DFT results

When La₂YP₂ [P4/mbm] is calculated with r2SCAN+rVV10, the electrons per atom (filled shells, La 5d) is 2.2, the electrons per atom (filled shells, La 4f) is 0.2, the band centre from the Fermi level (filled shells, La 4f) is -2.18 eV, the electrons per atom (filled shells, Y 4d) is 1.9, the band centre from the Fermi level (filled shells, Y 4d) is -2.07 eV and the electrons per atom (filled shells, P 3p) is 3.8.

When Ba₇Sn(BO₃)₆ [R3̄] is calculated with r²SCAN, the electrons per atom (filled shells, B 2p) is 1.1, the band centre from the valence band top (filled shells, B 2p) is -3.86 eV, the electrons per atom (filled shells, O 2p) is 5.1 and the band centre from the valence band top (filled shells, O 2p) is -2.31 eV.

When Hf₆Zr₂N [Fm3̄m] is calculated with r²SCAN, the electrons per atom (filled shells, Hf 5d) is 2.9, the band centre from the Fermi level (filled shells, Hf 5d) is -1.64 eV, the electrons per atom (filled shells, Zr 4d) is 3.1, the band centre from the Fermi level (filled shells, Zr 4d) is -1.33 eV, the electrons per atom (filled shells, N 2p) is 4.1 and the band centre from the Fermi level (filled shells, N 2p) is -5.14 eV.

When Cu₃TaSe₂S₂ [Cmm2] is calculated with r²SCAN, the electrons per atom (filled shells, Cu 3d) is 9.7, the band centre from the valence band top (filled shells, Cu 3d) is -2.15 eV, the electrons per atom (filled shells, Ta 5d) is 4.0, the electrons per atom (filled shells, Se 4p) is 4.6, the band centre from the valence band top (filled shells, Se 4p) is -3.19 eV and the electrons per atom (filled shells, S 3p) is 4.6.

We ran r²SCAN on Na₄ZnU₃N₈ [R3̄m] and found that its electrons per atom (filled shells, Zn 3d) is 10, its band centre from the valence band top (filled shells, Zn 3d) is -5.96 eV, its electrons per atom (filled shells, U 6d) is 2.0, its band centre from the valence band top (filled shells, U 6d) is -3.05 eV, its electrons per atom (filled shells, U 5f) is 2.6 and its band centre from the valence band top (filled shells, U 5f) is -1.56 eV.

When Ba₂Pt₆AsP [R3̄m] is calculated with r²SCAN, the electrons per atom (filled shells, Ba 5p) is 6.0, the band centre from the Fermi level (filled shells, Ba 5p) is -13.50 eV, the electrons per atom (filled shells, Pt 5d) is 9.1, the band centre from the Fermi level (filled shells, Pt 5d) is -3.30 eV, the electrons per atom (filled shells, As 4s) is 1.6 and the band centre from the Fermi level (filled shells, As 4s) is -12.63 eV.

We ran r²SCAN on Hf8Co2Pt [C2/m] and found that its electrons per atom (filled shells, Hf 5d) is 3.1, its band centre from the Fermi level (filled shells, Hf 5d) is -2.18 eV, its electrons per atom (filled shells, Co 3d) is 7.8, its band centre from the Fermi level (filled shells, Co 3d) is -2.24 eV, its electrons per atom (filled shells, Pt 5d) is 8.8 and its band centre from the Fermi level (filled shells, Pt 5d) is -4.52 eV.

We ran r²SCAN on ThCr2Si2-type NdCo₂P₂ and found that its electrons per atom (filled shells, Nd 5d) is 2.4, its electrons per atom (filled shells, Co 3d) is 7.9, its band centre from the Fermi level (filled shells, Co 3d) is -2.35 eV, its electrons per atom (filled shells, P 3p) is 3.6 and its band centre from the Fermi level (filled shells, P 3p) is -4.87 eV.

When Sc₈Ni₂In [C2/m] is calculated with r²SCAN, the electrons per atom (filled shells, Sc 3d) is 1.8, the band centre from the Fermi level (filled shells, Sc 3d) is -1.35 eV, the electrons per atom (filled shells, Ni 3d) is 8.8, the band centre from the Fermi level (filled shells, Ni 3d) is -2.40 eV, the electrons per atom (filled shells, In 5s) is 1.3 and the band centre from the Fermi level (filled shells, In 5s) is -5.89 eV.

We ran r²SCAN on LiBa3Tc2O9 [P-3m1] and found that its electrons per atom (filled shells, Ba 5p) is 5.9, its band centre from the Fermi level (filled shells, Ba 5p) is -11.99 eV, its electrons per atom (filled shells, Tc 4d) is 4.5, its band centre from the Fermi level (filled shells, Tc 4d) is -5.14 eV, its electrons per atom (filled shells, O 2p) is 5.0 and its band centre from the Fermi level (filled shells, O 2p) is -3.80 eV.

We ran r²SCAN on Ba₆SrCa [Amm2] and found that its electrons per atom (filled shells, Ba 5p) is 6.0 and its band centre from the Fermi level (filled shells, Ba 5p) is -14.60 eV.

We ran r²SCAN on NbSbO₄ [Pna2₁] and found that its electrons per atom (filled shells, Nb 4d) is 2.5, its band centre from the valence band top (filled shells, Nb 4d) is -4.02 eV, its electrons per atom (filled shells, Sb 5s) is 1.6, its band centre from the valence band top (filled shells, Sb 5s) is -5.85 eV, its electrons per atom (filled shells, Sb 5p) is 1.4 and its band centre from the valence band top (filled shells, Sb 5p) is -3.66 eV.

We ran r²SCAN on Ag5Zn2 [C2/c] and found that its electrons per atom (filled shells, Ag 4d) is 9.9, its band centre from the Fermi level (filled shells, Ag 4d) is -5.06 eV, its electrons per atom (filled shells, Zn 3d) is 10 and its band centre from the Fermi level (filled shells, Zn 3d) is -7.73 eV.

We ran r²SCAN on Ti6Fe7Al16 [Fm-3m] and found that its electrons per atom (filled shells, Ti 3d) is 2.9, its band centre from the Fermi level (filled shells, Ti 3d) is -1.40 eV, its electrons per atom (filled shells, Fe 3d) is 7.0, its band centre from the Fermi level (filled shells, Fe 3d) is -2.06 eV, its electrons per atom (filled shells, Al 3p) is 2.4 and its band centre from the Fermi level (filled shells, Al 3p) is -3.58 eV.

When TiNbIn [C2/m] is calculated with r²SCAN, the electrons per atom (filled shells, Ti 3d) is 2.8, the band centre from the Fermi level (filled shells, Ti 3d) is -1.17 eV, the electrons per atom (filled shells, Nb 4d) is 4.4, the band centre from the Fermi level (filled shells, Nb 4d) is -1.48 eV, the electrons per atom (filled shells, In 5s) is 1.1 and the band centre from the Fermi level (filled shells, In 5s) is -5.84 eV.

When SiF₄ [I4̄3m] is calculated with r2SCAN+rVV10, the electrons per atom (filled shells, Si 3p) is 0.7, the band centre from the valence band top (filled shells, Si 3p) is -2.90 eV, the electrons per atom (filled shells, F 2p) is 5.6 and the band centre from the valence band top (filled shells, F 2p) is -1.63 eV.